Computed values

Within PBEsol, KCuCl₂ [I4̄2d, #122] (-0.75% biaxial strain in the (001) plane) is found to have a minimum optical phonon frequency ω_min at the Γ point (imaginary modes negative) of 46.12 cm-1, an ε∞ (isotropic average) of 3.465 and a long-wavelength refractive index n∞ averaged over polarisation directions of 1.861.
Within PBEsol, Ti₂VCN₂ [I4/mmm, #139] (on the lattice of Ti2HfCN2) is found to have a mean density of states in a window of roughly ±0.2 eV centred on EF of 0.498 states/eV per atom.
Within WC, Hg₂SiSe₂S₂ [P1, #1] (remark: doubtful: it includes the strain energy of another functional's geometry) is found to have a ΔEf of -0.36 eV atom⁻¹.
Within r2SCAN+D3(BJ), Ca₃NbVO₈ [Cm, #8] is found to have a ΔEf of -3.11 eV atom⁻¹.
Within LDA, cadmium carbodiimide [R3̄m, #166] (-0.8% biaxial strain in the (11-20) plane) is found to have a theoretical band gap of 2.24 eV.
Within PBEsol, Sc₆InYN₈ [R3m, #160] is found to have an elastic stiffness constant C33 of 404.7 GPa, an elastic stiffness constant C44 of 129.4 GPa, a Poisson's ratio νH in the Hill approximation of 0.217, a speed of sound (longitudinal, polycrystalline) of 8.670 km/s, a polycrystalline transverse sound velocity of 5.214 km/s and an elastic Debye temperature θD of 756.2 K.
Hf₃ZrSn₂C₂ [P3m1, #156] was studied in PBEsol (remark: without LO-TO splitting), where its highest Γ-point phonon frequency equals 594 cm-1.
theta-manganese mononitride (+1.5% uniaxial strain along [110]) was studied in HSE06, where its theoretical band gap equals 0.00 eV.
SnPbSi₂O₈ [P2/m, #10] was studied in r2SCAN, where its CBM effective mass equals 0.28 m_e.
Within PBEsol, Cd4HgS3Se2 [Imm2] is found to have a bulk elastic modulus of 57 GPa.
Within PBEsol, Ge₃STe₂ [Cm, #8] is found to have a CBM effective mass of 0.18 m_e.
Ir2PdZn4 [I4/mmm] was studied in HSE06, where its minimum optical phonon frequency ω_min at the Γ point (imaginary modes negative) equals 54.57 cm-1.
Within r2SCAN, Pb2GeSn [P3m1] (-2.4% biaxial strain in the (0001) plane) is found to have a V/N of 34.0 A^3/atom.
Within optB86b-vdW, HfNb [P21/m] is found to have a V/N of 19.6 A^3/atom.
YCoAl2 [Cmcm] was studied in PET-OMat-S (machine-learned potential), where its V/N equals 17.7 A^3/atom.
MgRuGe2O6 [C2/m] (on the lattice of MgRuPb2O6) was studied in MACE-MPA-0 (machine-learned potential), where its minimum optical phonon frequency ω_min at the Γ point (imaginary modes negative) equals -108.4 cm-1.